Simulation summary

clean (0001) facet of Co, reaction Mo(MeCp)(CO)2(NO) → Mo(MeCp)(CO)(NO)* + CO* (Mo(MeCp)(CO)2(NO) = dicarbonyl(methylcyclopentadienyl)(nitrosyl)molybdenum), in-plane cell area 0.84 nm², pressure of the gas 10 Pa; transition-state theory on rev-vdW-DF2//r²SCAN+rVV10 (remark: this method missed its lab check on sticking probabilities; a higher saddle may lie on the way; the product can fall back, so it assumes a further step that takes 1 s); log10 of the net turnover frequency in s⁻¹ at 150 °C, neglecting competing reactions: 2.9; log10 of the net turnover frequency in s⁻¹ at 250 °C, neglecting competing reactions: 2.5; log10 of the net turnover frequency in s⁻¹ at 350 °C, neglecting competing reactions: 2.2; log10 of the net turnover frequency in s⁻¹ at 450 °C, neglecting competing reactions: 2.1
bare Cu(111), reaction [C5HF6O2]* + Hf(NMe2)4 → NMe2* + [C5HF6O2]Hf(NMe2)3* (Hf(NMe2)4 = tetrakis(dimethylamido)hafnium) at a full inhibitor layer of hexafluoroacetylacetone (enol) (bound by Hhfac → C5HO2F6* + ½ H2; 2.7 per nm²), less one molecule per cell,, 1.48 nm² cell, gas at 10 Pa; transition-state theory on r²SCAN+rVV10 (remark: not checked against measurements; the product can fall back, so it assumes a further step that takes 1 s; with estimated vibrations); log10 of the net turnover frequency in s⁻¹ at 150 °C, neglecting competing reactions: -4.8; log10 of the net turnover frequency in s⁻¹ at 250 °C, neglecting competing reactions: -7.4; log10 of the net turnover frequency in s⁻¹ at 350 °C, neglecting competing reactions: -9.1
clean (0001) facet of Ru, reaction [C6H5N]H* + AlEt3 → [C6H5N]AlEt2* + C2H6 (AlEt3 = triethylaluminium) at a full inhibitor layer of aniline (bound by aniline → C6H6N* + ½ H2; 1.9 per nm²), in-plane cell area 1.57 nm², pressure of the gas 10 Pa; transition-state theory on rev-vdW-DF2//r²SCAN+rVV10 (remark: not checked against measurements; a higher saddle may lie on the way; with estimated vibrations); log10 of the net turnover frequency in s⁻¹ at 150 °C, neglecting competing reactions: 0.6; log10 of the net turnover frequency in s⁻¹ at 250 °C, neglecting competing reactions: 2.7; log10 of the net turnover frequency in s⁻¹ at 350 °C, neglecting competing reactions: 2.3
bare Mo(110), reaction Mo(NtBu)2(NMe2)2 → Mo(NtBu)2(NMe2)* + NMe2* (Mo(NtBu)2(NMe2)2 = bis(tert-butylimido)bis(dimethylamido)molybdenum) at a full inhibitor layer of acetylacetone (enol) (bound by Hacac → C5H7O2* + ½ H2; 3.3 per nm²), less one molecule per cell,, 1.54 nm² cell, gas at 10 Pa; transition-state theory on optB88-vdW//r²SCAN+rVV10 (remark: not checked against measurements; a product has no bond to the surface, and might desorb; the product can fall back, so it assumes a further step that takes 1 s; with estimated vibrations); log10 of the net turnover frequency in s⁻¹ at 150 °C, neglecting competing reactions: -15.2; log10 of the net turnover frequency in s⁻¹ at 250 °C, neglecting competing reactions: -14.1; log10 of the net turnover frequency in s⁻¹ at 350 °C, neglecting competing reactions: -14.7
amorphous HfO2 surface bearing 6.7 OH groups per nm², reaction Hf(NMe2)4 → HfC8H24N4(H)* (in which the surface's O-H bond parts, with what it took from the surface in brackets; Hf(NMe2)4 = tetrakis(dimethylamido)hafnium) at a full inhibitor layer of methanethiol (bound by MeSH + OH* → CH3S* + H2O; 3.3 per nm²), in-plane cell area 1.19 nm², pressure of the gas 10 Pa; transition-state theory on rev-vdW-DF2//r²SCAN+rVV10 (remark: not checked against measurements; from a constrained structure, not a true saddle; one patch of a glass that a learned potential made; the product can fall back, so it assumes a further step that takes 1 s; with estimated vibrations); log10 of the net turnover frequency in s⁻¹ at 150 °C, neglecting competing reactions: -4.5; log10 of the net turnover frequency in s⁻¹ at 250 °C, neglecting competing reactions: -7.6; log10 of the net turnover frequency in s⁻¹ at 350 °C, neglecting competing reactions: -9.7
amorphous SiO2 surface bearing 4.1 OH groups per nm², reaction O-H* + MoO2Cl2 → O-MoO2Cl* + HCl at a full inhibitor layer of hexamethyldisilazane (bound by SiMe3(NHSiMe3) + H* → SiC3H9* + SiC3H11N; 2.8 per nm²), less one molecule per cell,, in-plane cell area 1.45 nm², pressure of the gas 10 Pa; transition-state theory on HSE06-D3(BJ)//r²SCAN+rVV10 (remark: not checked against measurements; one patch of a glass that a learned potential made; the slab has a lower form; with estimated vibrations); log10 of the net turnover frequency in s⁻¹ at 250 °C, neglecting competing reactions: -1.9; log10 of the net turnover frequency in s⁻¹ at 400 °C, neglecting competing reactions: -1.5; log10 of the net turnover frequency in s⁻¹ at 550 °C, neglecting competing reactions: -1.3
AlN(0001), with NH2 on three in four of the top Al atoms and NH3 on the rest, reaction N-H* + RuCpEt(CO)2 → N-Ru(C5H5)(CO)2* + C2H6 (RuCpEt(CO)2 = dicarbonyl(cyclopentadienyl)(ethyl)ruthenium), 1.00 nm² cell, gas at 10 Pa; transition-state theory on rev-vdW-DF2//r²SCAN+rVV10 (remark: this method missed its lab check on sticking probabilities; a lower path may exist; the polar slab has an unscreened field; with estimated vibrations); log10 of the net turnover frequency in s⁻¹ at 150 °C, neglecting competing reactions: -26.8; log10 of the net turnover frequency in s⁻¹ at 250 °C, neglecting competing reactions: -21.7; log10 of the net turnover frequency in s⁻¹ at 350 °C, neglecting competing reactions: -18.2; log10 of the net turnover frequency in s⁻¹ at 450 °C, neglecting competing reactions: -15.6
a-Si3N4 with 4.3 NH2/nm² and 4.3 NH/nm², reaction N-[C4H8O]* + HfCp(NMe2)3 → N-Hf(C5H5)(NMe2)2* + [C4H8O]NMe2* (HfCp(NMe2)3 = (cyclopentadienyl)tris(dimethylamido)hafnium) at a full inhibitor layer of butanal (bound by butanal → C4H8O*; 0.9 per nm²), in-plane cell area 1.16 nm², pressure of the gas 10 Pa; transition-state theory on optB88-vdW//r²SCAN+rVV10 (remark: not checked against measurements; a structure isn't fully relaxed; from a constrained structure, not a true saddle; its edge-sharing tetrahedra may be unusually reactive; one patch of a glass that a learned potential made; the final products' energy is unknown; the slab has a lower form; with estimated vibrations); log10 of the net turnover frequency in s⁻¹ at 150 °C, neglecting competing reactions: -54.2; log10 of the net turnover frequency in s⁻¹ at 250 °C, neglecting competing reactions: -44.3; log10 of the net turnover frequency in s⁻¹ at 350 °C, neglecting competing reactions: -37.8
bare TiN(100), reaction Ru(chd)(CO)3 → C9H7O3Ru* + H* (by C-H scission, on the surface's metal atoms; Ru(chd)(CO)3 = tricarbonyl(1,3-cyclohexadiene)ruthenium) at a full inhibitor layer of butanethiol (bound by BuSH → C4H9S* + ½ H2; 5.6 per nm²), 1.78 nm² cell, gas at 10 Pa; transition-state theory on optB88-vdW//r²SCAN+rVV10 (remark: not checked against measurements; from a constrained structure, not a true saddle; its electronic state is in doubt; the final products' energy is unknown; the inhibitors move aside, over an unknown barrier; the reference layer relaxed to a lower form; with estimated vibrations); log10 of the net turnover frequency in s⁻¹ at 150 °C, neglecting competing reactions: -60.7; log10 of the net turnover frequency in s⁻¹ at 250 °C, neglecting competing reactions: -49.5; log10 of the net turnover frequency in s⁻¹ at 350 °C, neglecting competing reactions: -41.8
amorphous Al2O3 surface bearing 7.2 OH groups per nm², reaction O-H* + MoO2Br2 → O-MoO2Br* + HBr at a full inhibitor layer of aniline (bound by aniline + OH* → C6H6N* + H2O; 4.5 per nm²), in-plane cell area 1.11 nm², pressure of the gas 10 Pa; transition-state theory on optB88-vdW//r²SCAN+rVV10 (remark: not checked against measurements; from a constrained structure, not a true saddle; one patch of a glass that a learned potential made; the slab has a lower form; the top may be a constrained point on the way into the layer; with estimated vibrations); log10 of the net turnover frequency in s⁻¹ at 250 °C, neglecting competing reactions: -14.8; log10 of the net turnover frequency in s⁻¹ at 400 °C, neglecting competing reactions: -11.7; log10 of the net turnover frequency in s⁻¹ at 550 °C, neglecting competing reactions: -9.7
amorphous MoO3, OH coverage 4.1 nm⁻² (native MoOx model), reaction O-H* + Hf(NMe2)4 → O-Hf(NMe2)3* + HNMe2 (Hf(NMe2)4 = tetrakis(dimethylamido)hafnium) at a full inhibitor layer of aniline (bound by aniline + OH* → C6H6N* + H2O; 2.7 per nm²), less one molecule per cell,, in-plane cell area 1.46 nm², pressure of the gas 10 Pa; transition-state theory on HSE06-D3(BJ)//r²SCAN+rVV10 (remark: not checked against measurements; from a constrained structure, not a true saddle; one patch of a glass that a learned potential made; the true top may be higher; with estimated vibrations); log10 of the net turnover frequency in s⁻¹ at 150 °C, neglecting competing reactions: 4.0; log10 of the net turnover frequency in s⁻¹ at 250 °C, neglecting competing reactions: 4.1; log10 of the net turnover frequency in s⁻¹ at 350 °C, neglecting competing reactions: 4.0
amorphous Si2N2O with surface coverages of 1.7 nm⁻² for NH2, 3.4 nm⁻² for OH and 3.4 nm⁻² for NH, reaction O-H* + Si3H8 → O-SiH(SiH3)2* + H2, in-plane cell area 1.18 nm², pressure of the gas 10 Pa; transition-state theory on r²SCAN+rVV10 (remark: this method missed its lab check on sticking probabilities; its edge-sharing tetrahedra may be unusually reactive; one patch of a glass that a learned potential made; the slab has a lower form); log10 of the net turnover frequency in s⁻¹ at 150 °C, neglecting competing reactions: -10.7; log10 of the net turnover frequency in s⁻¹ at 250 °C, neglecting competing reactions: -8.8; log10 of the net turnover frequency in s⁻¹ at 350 °C, neglecting competing reactions: -7.5; log10 of the net turnover frequency in s⁻¹ at 450 °C, neglecting competing reactions: -6.5